Within r²SCAN with HSE06 band edges, interstitial W in rutile MgF2 (space group P42/mnm) (remark: a lower state may be missing; spin-orbit coupling matters here, and is left out; less sure for a partly filled d or f shell; the host's gap may be too narrow) is found to have a (+1/0) defect level above the top of the valence band of 7.42 eV, a donor ionization energy (+1/0) of 2.05 eV, an acceptor ionization energy (0/−1) of 8.37 eV and a (0/−1) defect level below the bottom of the conduction band of 1.10 eV.